Computed values

formula, symmetry, case, functional, remark, result
trigonal cesium sodium manganese hydride Cs2NaMnH6, P-3m1, "V_H⁰, periodic cell with 30 atoms", AM05, -, net spin magnetic moment per cell 9 μB; maximum site-projected spin moment 4.042 μB
NaBiHf2O6, C2/m, "Lu substituting for Hf, 1 in 6", AK13, -, net spin magnetic moment per cell 1 μB; maximum site-projected spin moment 0.273 μB
hexagonal tungsten oxide WO3, P63/mcm, "P_O (next to 1 W), substitution level 1/18", PBEsol+SOC, -, net spin magnetic moment per cell 0.919 μB; maximum site-projected spin moment 0.288 μB; largest absolute orbital contribution to an atom's magnetic moment 0.002 μB
zircon LuVO4, -, "Li_V, substitution level 1/6", DFT-PBEsol, doubtful, net spin magnetic moment per cell 4 μB; maximum site-projected spin moment 0.720 μB
tetragonal magnesium silver indium sulfide Mg2AgInS4, I-42m, "Bi_S, with 5% bismuth", DFT-PBEsol, -, net spin magnetic moment per cell 1 μB; maximum site-projected spin moment 0.270 μB
rhombohedral potassium scandium thallium iodide KScTl2I6, R3, "V_Tl⁰ (site 1 of 2), periodic cell with 30 atoms", r2SCAN+D3(BJ)-ATM, -, net spin magnetic moment per cell 0.991 μB; maximum site-projected spin moment 0.177 μB
β-MgMoO4, C2/m, "Ti_Mg (site 2 of 2), substitution level 1/4", PBEsol+SOC, -, net spin magnetic moment per cell 1.996 μB; maximum site-projected spin moment 0.752 μB; largest absolute orbital contribution to an atom's magnetic moment 0.038 μB
tetragonal SrClBr, P4/nmm, "Br_i⁰, periodic cell with 24 atoms", DFT-r2SCAN, -, net spin magnetic moment per cell 1 μB; maximum site-projected spin moment 0.388 μB